Computed values

Calculations on the (100) surface plane of Hf2GaSi (Pmn21) (t_film = 7.4 Å) with GGA-PBEsol yield a nearest-neighbor distance averaged over all atoms of 2.585 Å and a film thickness t from the outermost nuclear positions of 6.044 Å.
Calculations on the (110) surface plane of Fe2CoNi (P4/mmm) (t_film = 4.1 Å) with GGA-PBE yield a nearest-neighbor distance averaged over all atoms of 2.379 Å, a film thickness t from the outermost nuclear positions of 2.181 Å and a separation of the closest pair of atoms of 2.370 Å.
With GGA-PBE, we obtain for the (11-20) surface plane of Cd3ZnSe2Te2 (P3m1) (t_film = 6.7 Å) a nearest-neighbor distance averaged over all atoms of 2.626 Å, a film thickness t from the outermost nuclear positions of 5.120 Å and a separation of the closest pair of atoms of 2.407 Å.
With GGA-PBE, we obtain for the (110) surface plane of Pb6S5Se (P2/m) (t_film = 3.7 Å) a nearest-neighbor distance averaged over all atoms of 2.653 Å, a film thickness t from the outermost nuclear positions of 3.191 Å and a separation of the closest pair of atoms of 2.544 Å.
With PBE+D3(BJ), we obtain for a nanosheet of Td-tungsten(IV) telluride (2-layer-thick film) a nearest-neighbor distance averaged over all atoms of 2.742 Å, a thickness between the outermost atoms of 10.99 Å and an avg. interlayer spacing of 6.823 Å.
Calculations on the (001) surface plane of B1 zinc monoxide (t_film = 10.8 Å) with GGA-PBE yield a nearest-neighbor distance averaged over all atoms of 2.154 Å, a film thickness t from the outermost nuclear positions of 8.703 Å and a separation of the closest pair of atoms of 2.138 Å.
With r²SCAN, we obtain for the (110) surface plane of ZrGeTe4 (Cmc21) (t_film = 3.9 Å) a nearest-neighbor distance averaged over all atoms of 2.684 Å, a film thickness t from the outermost nuclear positions of 4.414 Å and a separation of the closest pair of atoms of 2.600 Å.
Calculations on a sheet of 2H-SnS2 (P-3m1) (3 layers) with PBE+D3(BJ) yield a nearest-neighbor distance averaged over all atoms of 2.583 Å, a thickness between the outermost atoms of 14.60 Å and an avg. interlayer spacing of 5.815 Å.
With GGA-PBEsol, we obtain for the (11-20) surface plane of InAlO3 (R3c) (t_film = 10.3 Å) a nearest-neighbor distance averaged over all atoms of 1.913 Å, a film thickness t from the outermost nuclear positions of 9.548 Å and a separation of the closest pair of atoms of 1.809 Å.
With r²SCAN, we obtain for the (110) surface plane of ordered NiGa0.5Al0.5 (Fm-3m) (t_film = 6.1 Å) a nearest-neighbor distance averaged over all atoms of 2.437 Å, a film thickness t from the outermost nuclear positions of 4.321 Å and a separation of the closest pair of atoms of 2.384 Å.
With GGA-PBEsol, we obtain for the (001) surface plane of δ′-dititanium nitride (I41/amd) (t_film = 8.8 Å) a nearest-neighbor distance averaged over all atoms of 2.042 Å, a film thickness t from the outermost nuclear positions of 6.825 Å and a separation of the closest pair of atoms of 2.014 Å.
With GGA-PBEsol, we obtain for the (11-20) surface plane of TiMoN2 (P-6m2) (t_film = 4.3 Å) a nearest-neighbor distance averaged over all atoms of 2.026 Å, a film thickness t from the outermost nuclear positions of 2.677 Å and a separation of the closest pair of atoms of 1.983 Å.
With GGA-PBE, we obtain for the (10-10) surface plane of elemental ruthenium (t_film = 14.1 Å) a nearest-neighbor distance averaged over all atoms of 2.640 Å, a film thickness t from the outermost nuclear positions of 12.35 Å and a separation of the closest pair of atoms of 2.615 Å.
With r²SCAN, we obtain for the (001) surface of AlTaO4 (P2/c) (7.3 Å film) a nearest-neighbor distance averaged over all atoms of 1.860 Å, a film thickness t from the outermost nuclear positions of 6.526 Å and a separation of the closest pair of atoms of 1.828 Å.
With GGA-PBEsol, we obtain for the (010) surface plane of CoNiGeSi (Pmc21) (t_film = 17.5 Å) a nearest-neighbor distance averaged over all atoms of 2.271 Å, a film thickness t from the outermost nuclear positions of 16.15 Å and a separation of the closest pair of atoms of 2.218 Å.
Calculations on a (110)-oriented film of AuIn2 (≈9 Å thick, Au → Li substitution at the outermost Au sites) with GGA-PBEsol yield a nearest-neighbor distance averaged over all atoms of 2.860 Å, a thickness between the outermost atoms of 7.980 Å and a minimum distance d_min from a substitution site to any atom in the rest of the slab of 2.946 Å.
With PBE+D3(BJ), we obtain for a nanosheet of BiSbSeTe2 (Pm) (1-layer) a nearest-neighbor distance averaged over all atoms of 2.955 Å, a thickness between the outermost atoms of 7.428 Å, an a of 4.205 Å and a b of 7.295 Å.
Calculations on the (010) surface plane of PtNiGeSi (Pmc21) (t_film = 17.7 Å) with GGA-PBEsol yield a nearest-neighbor distance averaged over all atoms of 2.340 Å, a film thickness t from the outermost nuclear positions of 16.16 Å and a separation of the closest pair of atoms of 2.294 Å.
With GGA-PBEsol, we obtain for the (11-20) surface of In2NAs (P3m1) (7.7 Å film) a nearest-neighbor distance averaged over all atoms of 2.232 Å, a film thickness t from the outermost nuclear positions of 7.171 Å and a separation of the closest pair of atoms of 2.066 Å.
Calculations on the (010) surface plane of AgSe (C2/c) (t_film = 6.2 Å) with LDA yield a nearest-neighbor distance averaged over all atoms of 2.603 Å, a film thickness t from the outermost nuclear positions of 3.577 Å and a separation of the closest pair of atoms of 2.592 Å.
With GGA-PBEsol, we obtain for the (010) surface of AlBNP (Cm) (4.6 Å film) a nearest-neighbor distance averaged over all atoms of 1.695 Å, a film thickness t from the outermost nuclear positions of 3.980 Å and a separation of the closest pair of atoms of 1.434 Å.
Calculations on the (11-20) surface of Hg5Se2Te3 (R3m) (6.9 Å film) with GGA-PBE yield a nearest-neighbor distance averaged over all atoms of 2.728 Å, a film thickness t from the outermost nuclear positions of 5.114 Å and a separation of the closest pair of atoms of 2.636 Å.
With GGA-PBEsol, we obtain for the (001) surface of rock-salt KCl (Fm-3m) (9.4 Å film) a nearest-neighbor distance averaged over all atoms of 3.100 Å, a film thickness t from the outermost nuclear positions of 6.245 Å and a separation of the closest pair of atoms of 3.088 Å.
With r²SCAN, we obtain for a nanosheet of Mo2Se2STe a nearest-neighbor distance averaged over all atoms of 2.505 Å, a thickness between the outermost atoms of 3.880 Å, an a of 3.344 Å, a b of 11.52 Å, a S–neighbour distance averaged over the 3 closest atoms of 2.410 Å and a Se–neighbour distance averaged over the 3 closest atoms of 2.537 Å.
With LDA, we obtain for the (001) surface of B20 MnSi (P213) (8.9 Å film) a nearest-neighbor distance averaged over all atoms of 2.292 Å, a film thickness t from the outermost nuclear positions of 7.424 Å and a separation of the closest pair of atoms of 2.254 Å.
With GGA-PBE, we obtain for the (110) surface plane of CsTlClBr (P4mm) (t_film = 13.7 Å) a nearest-neighbor distance averaged over all atoms of 3.136 Å, a film thickness t from the outermost nuclear positions of 10.50 Å and a separation of the closest pair of atoms of 2.904 Å.
Calculations on the (010) surface plane of CsRbAu2Se2 (Amm2) (t_film = 14.3 Å) with GGA-PBE yield a nearest-neighbor distance averaged over all atoms of 2.822 Å, a film thickness t from the outermost nuclear positions of 11.28 Å and a separation of the closest pair of atoms of 2.450 Å.
With GGA-PBEsol, we obtain for the (010) surface plane of Pt2AuAg (C2/m) (t_film = 5.6 Å) a nearest-neighbor distance averaged over all atoms of 2.699 Å, a film thickness t from the outermost nuclear positions of 4.385 Å and a separation of the closest pair of atoms of 2.656 Å.
Calculations on the (11-20) surface plane of sudburyite (palladium monoantimonide) (t_film = 8.1 Å) with LDA yield a nearest-neighbor distance averaged over all atoms of 2.640 Å, a film thickness t from the outermost nuclear positions of 6.145 Å and a separation of the closest pair of atoms of 2.594 Å.
With GGA-PBEsol, we obtain for the (001) surface plane of C49-titanium disilicide (t_film = 8.9 Å) a nearest-neighbor distance averaged over all atoms of 2.465 Å, a film thickness t from the outermost nuclear positions of 7.339 Å and a separation of the closest pair of atoms of 2.367 Å.
With GGA-PBEsol, we obtain for the (0001) surface plane of Li3Ga2 (R-3m) (t_film = 9.2 Å) a nearest-neighbor distance averaged over all atoms of 2.585 Å, a film thickness t from the outermost nuclear positions of 7.806 Å and a separation of the closest pair of atoms of 2.480 Å.
Calculations on a nanosheet of α-germanium(II) selenide (Pnma) (2-layer-thick film) with rev-vdW-DF2 yield a nearest-neighbor distance averaged over all atoms of 2.552 Å, a thickness between the outermost atoms of 8.124 Å and an avg. interlayer spacing of 5.543 Å.